DFT results

interstitial W in a-SiOₓ with stoichiometry parameter x = 1.5, q = +1, cell-to-cell mean / DD-PBE0 on r2SCAN geometries (remark: not checked against measurements; the glass is a bond-switching model) / diffusion barrier for 10 Å of travel starting at the global-minimum site 2.75 eV
4H-carborundum, magnesium–oxygen defect pair (MgSi–OC), 4H polytype, charge -1, spin 1/2, on the hexagonal site of C and the quasi-cubic site of Si, about Cs symmetry, nucleus: Mg with 1 O at 2.05 Å and 3 C at 2.07 to 2.10 Å, part of the defect, 3.42 Å from the atom with the most spin / PBEsol on HSE06 geometries (remark: the isotropic part lacks core polarization) / isotropic HFCC of magnesium-25 -1.00 MHz / axial component b of the ²⁵Mg hyperfine tensor (A∥ = A_iso + 2b) -0.10 MHz
InSb (F-43m) with N on 1.56% of the Sb sites (2.3×10²⁰ cm⁻³), periodic array of neutral dopants, at the undoped r2SCAN+rVV10 lattice, no spin-orbit coupling / LAK on r2SCAN geometries (remark: not checked against measurements; the doped cell's gap is inverted; the doped cell is a semimetal) / E(lowest split CBM level, doped) − E_CBM(undoped) -0.436 eV / spectral weight carried by the lowest level arising from the conduction-band-edge splitting 52 % / dopant-induced shift of the second-lowest CBM sublevel 0.322 eV / unfolding weight of the second CBM sublevel in order of increasing energy 42 %
a-SiO₂ with OH:Si = 1:6 (Si₃₆O₇₅H₆ cell), reaction Si-OH + CH3OH → Si-OCH3 + H2O of one molecule with one Si-OH bond, for a single site chosen for its low-energy transition state, bond length 1.61 Å, the Si under attack bound to 4 O and the departing O to 1 H and 1 Si at 121° to that bond / r2SCAN on r2SCAN+rVV10 geometries (remark: the same calculation in r2SCAN+rVV10 missed its lab check on reaction energies; the glass is a bond-switching model; includes a lasting rearrangement of the glass) / E_products − E_reactants (free molecule and empty glass as reactants, byproduct removed to the gas phase) 0.49 eV
SiO2 on Si3N4, N dangling bond (backed by two Si) (charge 0; spin moment 1 μB; 4.4 Å into the amorphous Si3N4 from the interface; nearest its centre are N at 0.0 Å, Si at 1.7 Å and Si at 1.7 Å) in a stack / PBEsol on HSE06 geometries (remark: atoms' shifts narrowly missed their lab check; one small model of the interface) / initial-state Si 2p XPS shift produced by the defect at a single atomic site 3.3 Å from its center 0.00 eV / initial-state Si 2p XPS shift produced by the defect at a single atomic site 3.4 Å from its center 0.02 eV
a shorted capacitor of polar (Pca21) ZrO2 (001) between W(110) electrodes, 8 cation planes thick, bcc W strained to fit the film, abrupt single-domain model, polarization counted from cubic fluorite, with 1/2 H added for each outermost cation at its top interface, polarized away from the top interface, planes counted from the interface that the polarization points away from / r2SCAN+rVV10 (remark: not checked against measurements) / DOS(EF) of cation plane 7 0.0084 per eV per cation / DOS(EF) of cation plane 8 0.21 per eV per cation
amorphous InZnO_x (In/Zn = 1/3), O atom (bonded to 3 In and 1 Zn; 3.85 Å from the defect) at interstitial H (charge -1; as a hydroxyl; nearest metals Zn at 2.5 Å, In at 2.5 Å, Zn at 2.6 Å, In at 2.7 Å and Zn at 2.7 Å) / LAK on r2SCAN geometries (remark: such values missed their lab check; a learned potential made the glass; it may ionize in a larger cell; metals trap two of the electrons, and in HSE06 such forms are almost never as stable as charge +1) / C_Q (e²qQ/h) of ¹⁷O -1.61 MHz
dysprosium sesquioxide (#206), gold interstitial (Auᵢ) / DD-RSH-CAM (remark: this charge state isn't settled) / minimum Au–O interatomic distance in charge state -2 2.46 Å / minimum Au–O interatomic distance in charge state -3 2.50 Å